Cu4NBr [P-43m] by SevenNet-l3i5 (machine-learned potential) → volume 18.0 Å³/atom
VSiC2 [P3m1], ferromagnetic (0001) sheets with alternating magnetization by PBE → volume 11.1 Å³/atom